First-principles data

compound; space group; system; theory; remark; result
Rh2Si; Pnma, No. 62; (100) surface plane, outer planes as cut: Rh/Si/Si/Rh at depths of 0.0/0.3/0.7/1.0 Å, axes: 5.5 × 3.9 × 7.4 Å; rev-vdW-DF2; not checked against measurements; workfunction 4.89 eV
amorphous form of InGaZnO4; -; "O atom (neighbours Ga at 1.84 Å (which has 4 O), In at 2.06 Å (4 O), In at 2.22 Å (6 O); 2.46 Å from the defect) at an O vacancy (charge +2; the missing O was bonded to 2 In and 1 Ga; nearest metals Ga at 2.1 Å, In at 2.5 Å, In at 2.5 Å, Ga at 2.6 Å and Ga at 3.3 Å)"; HSE06 on r²SCAN geometries; "such values missed their lab check; a learned potential made the glass"; "C_Q (e²qQ/h) of ¹⁷O 5.78 MHz; asymmetry η_Q of the quadrupole coupling tensor 0.16"
In_4 adsorbed on the (2×2) O(hcp)/Ru(0001) surface at 0.25 ML O coverage; -; most stable configuration found, no reaction with the surface; r²SCAN+rVV10; "this method missed its lab check; the slab's magnetism may be an artefact"; "per-atom dissociation energy of the supported cluster into isolated adatoms 0.09 eV; energy required to detach a single atom from the cluster onto the bare surface as an isolated adatom 0.04 eV; average binding energy per atom of the supported cluster, free-atom reference (positive = bound) 3.23 eV; reaction energy for dissociation into adsorbed fragments of 2 and 2 atoms 0.03 eV"
the gas-phase dissociative ionization e⁻ + AlCl(NHMe) → Al(NHMe) + Cl⁺ + 2 e⁻; -; -; PBE0-D3(BJ)//ωB97X-D3(BJ); not checked against measurements; thermochemical threshold at 0 K 16.43 eV
a-InGaZnO (In:Ga:Zn = 4:2:3); -; "In atom (bonded to 5 O; 3.36 Å from the defect) at an O vacancy (charge 0; the missing O was bonded to 3 In; nearest metals In at 1.5 Å, In at 2.1 Å, In at 2.5 Å, Zn at 2.8 Å and Zn at 3.3 Å)"; HSE06 on r²SCAN geometries; "such values missed their lab check, which had only other elements; a learned potential made the glass"; quadrupole coupling constant C_Q of ¹¹⁵In -82 MHz
methylated amorphous SiO2 (a model of SiOCH), with 2.8 Si-CH3 and 1.4 OH per nm²; -; inhibitor layer of 1,3-diisopropylimidazol-2-ylidene (bound by IiPr + H* → C9H17N2*), 1.45 nm² cell; rev-vdW-DF2//r²SCAN+rVV10; "r2SCAN+rVV10 missed its lab check on layers' densities and losses; one more molecule would fit; one patch of a glass that a learned potential made; the slab may have a lower form"; "reaction energy per added molecule from 0 to 0.7 per nm² -1.56 eV; reaction energy per added molecule from 0.7 to 1.4 per nm² -1.00 eV"
SrSn4; Cmcm, No. 63; crystal structure from r2SCAN, cell edges a, c, b in order of increasing length; HSE06; -; G/A (ballistic) across (111) 0.560 ×10¹⁵ S/m²
Si in place of one N atom in the top plane of the N-terminated ε-TaN(10-11) surface; -; Si moves off-site on relaxation; rev-vdW-DF2; "this method missed its lab check on pure metals; metastable, as the impurity lies lower away from the site"; "substitution energy (Si taken from solid Si, N returned to gaseous NH3 minus 3/2 H2) 1.84 eV; energy of segregation from the corresponding site 4.8 Å deep to this site (negative if favorable) -3.92 eV"
BaSnO3 (4H); -; fully relaxed; PBEsol; "not checked against measurements; the 4H hexagonal cell's phonons weren't tested"; energy relative to perovskite 341.8 meV per formula unit
bare Co(0001); -; "bis(cyclopentadienyl)cobalt adsorbed on a full inhibitor layer of aniline (bound by aniline → C6H6N* + ½ H2; 2.0 per nm²), less one molecule per cell,, 1.47 nm² cell"; transition-state theory on optB88-vdW//r²SCAN+rVV10; "not checked against measurements; with estimated vibrations"; "Arrhenius parameter E_a of molecular desorption at 250 °C 1.07 eV; log10[k_des,mol (s⁻¹)] at 150 °C 3.7; log10[k_des,mol (s⁻¹)] at 250 °C 6.2; log10[k_des,mol (s⁻¹)] at 350 °C 7.8"
vacuum-separated Hf0.5Zr0.5O2 (101) slab containing 8 cation planes and constructed from the non-centrosymmetric orthorhombic structure (space group Pca2_1); -; polar axis c, Hf and Zr in alternate planes, with 1 × (O²⁻ added on the positive face and O²⁻ taken off on the negative face) per 37 Å² cell; r²SCAN on r²SCAN+rVV10 geometries; "not checked against measurements; includes the effect of the field from its faces' net charge; it may have no barrier to the lower form; only metastable"; "surface excess energy per unit area relative to the parent crystal, averaged over both sides 2.083 J/m²; total energy relative to the bulk m-phase (P21/c) 652.8 meV per cation; energy of the modified slab minus that of the bare slab, per pair of charges added to the faces 0.607 eV"
dissociation of adsorbed CHNH into HCN* and H* on Al-terminated Al3Ta(110); -; -; RPBE//rev-vdW-DF2; -; activation barrier relative to the adsorbed reactant 1.84 eV
bare m-HfO2(-111) surface; -; "Si atom (in C4H12NSi; bonded to 2 H and N, and to O of the surface) of reacted SiH2(NHtBu)2 (split into C4H12NSi (on Hf and O) and C4H10N (on Hf)), at a coverage of 0.76/nm²"; PBEsol ΔSCF on r²SCAN+rVV10 geometries; "its lab check passed, but had no case like this; other products may be lower"; Si 2p3/2 core-level binding energy (CLBE, from the surface's pre-adsorption vacuum level, aligned to one measured peak) 107.04 eV
amorphous Si3N4 with 4.3 NH2 and 4.3 NH per 100 Å² of surface; -; "reaction WF6 → WF5* + F* at a full inhibitor layer of acetic acid (bound by AcOH + NH2* → C2H3O2* + NH3; 4.3 per nm²), less one molecule per cell,, 1.16 nm² supercell, gas pressure 10 Pa"; transition-state theory on r²SCAN+rVV10; "not checked against measurements; its edge-sharing tetrahedra may be unusually reactive; one patch of a glass that a learned potential made; the slab has a lower form; with estimated vibrations"; "Arrhenius activation energy at 400 °C, relative to the adsorbed state 0.70 eV; log10 A (s⁻¹), reaction from the adsorbed state, 400 °C 12.8; decadic logarithm of the rate coefficient in s⁻¹ for reaction out of the adsorbed state at 400 °C 7.5; decadic logarithm of the reverse reaction rate constant, k in s⁻¹, at 400 °C 4.6; log10 of the one-way (forward) rate per site in s⁻¹ at 400 °C, with no reverse reaction 0.3"
transition state for the gas-phase silylation reaction SiH2Cl2 + Si2Cl6 → SiHCl2SiCl3 + SiHCl3; -; singlet pathway; ωB97X-D3(BJ); -; "Si···H separation in the nascent bond 1.57 Å; Mayer bond order (MBO) of the Si–H bond being formed 0.49"
AlSb; -; gallium at the aluminum position (GaAl), neutral defects at 1e20 cm⁻³; HSE06 (partly with r²SCAN force constants) + T-matrix and Boltzmann transport; the same calculation in r2SCAN missed its lab check; "κ_lat at 300 K with the defects modeled as pure mass disorder 52.3 W/m-K; κ_L (300 K, defect IFC perturbation only) 66.6 W/m-K"
YPtAl; Pnma, No. 62; r2SCAN-relaxed structure, b < a < c; r²SCAN + Boltzmann transport with a constant mean free path; not checked against measurements; "relative resistivity change in a transverse magnetic field (orbital effect, averaged over three axes, B times mean free path of 100 T nm) 2.1 %; relative resistivity change in a transverse magnetic field (orbital effect, averaged over three axes, B times mean free path of 1000 T nm) 46 %; longitudinal orbital MR (three-axis average, field × mean free path = 100 T nm) 0.91 %; longitudinal orbital MR (three-axis average, field × mean free path = 1000 T nm) 15 %"
Σ3 [1-10] (774)/(558) asymmetrical tilt grain boundary in bcc tungsten; -; -; r2SCAN; -; shortest W–W interatomic distance 2.49 Å
the gas-phase reaction [BCl2(NH2)]2 → 2 BCl2(NH2); -; -; a collision-limit estimate on r²SCAN-D4//PBE0-D3(BJ); "not checked against measurements; at the collision or kT/h limit"; log10(k∞,max/s⁻¹) at 200 °C 13.0
AlMe2(OiPr) adsorbed on bare Ni(111); -; coverage 1.20 per nm², reacted: split into AlC4H10O (on Ni) and CH3 (on Ni), 1 Al-C bond opened; vdW-DF2; "the same calculation in r2SCAN+rVV10 missed its lab check; counts from the monomer, though the vapour can be largely dimers; other products may be lower"; reactive adsorption energy E_ads vs. gas-phase adsorbate (more negative = stronger binding) -0.98 eV
gas-phase electron-impact dissociative ionization e + PH2Br → PHBr⁺ + H + 2e; -; -; B2GP-PLYP-D3(BJ)//ωB97X-D3(BJ); not checked against measurements; thermochemical threshold at 0 K 12.07 eV
amorphous In-Ga-Zn oxide (In:Ga:Zn = 2:1:3); -; "O atom (bonded to 1 In, 1 Ga and 2 Zn; 2.99 Å from the defect) at interstitial H (charge -1; as H on metal; nearest metals Zn at 1.6 Å, Zn at 1.9 Å, Zn at 2.8 Å, Zn at 3.0 Å and In at 3.1 Å)"; LAK on r²SCAN geometries; "such values missed their lab check; a learned potential made the glass; the structure isn't a minimum in HSE06; usually not the lowest form at this charge"; C_Q (e²qQ/h) of ¹⁷O -3.47 MHz
a-GaZnO (Ga:Zn = 1:1); -; "Ga atom (bonded to 4 O; 2.36 Å from the defect) at an O vacancy (charge +2; the missing O was bonded to 2 Ga and 2 Zn; nearest metals Ga at 1.8 Å, Ga at 2.4 Å, Zn at 2.5 Å, Zn at 2.8 Å and Zn at 2.8 Å)"; r2SCAN; "such values missed their lab check; a learned potential made the glass; includes a lasting rearrangement of the glass"; "nuclear quadrupole coupling constant C_Q of ⁷¹Ga -13.9 MHz; asymmetry η_Q of the quadrupole coupling tensor 0.22"
bare (111)-oriented aluminum surface; -; Cl atom (bonded to Al of the surface) of reacted HCl (split into Cl (on Al) and H (on Al)), at a coverage of 0.91/nm²; PBEsol ΔSCF on r²SCAN+rVV10 geometries; "its lab check passed, but had no case like this; other products may be lower"; Cl 2p3/2 XPS peak position on a Fermi-referenced binding-energy scale calibrated with one measured line 198.17 eV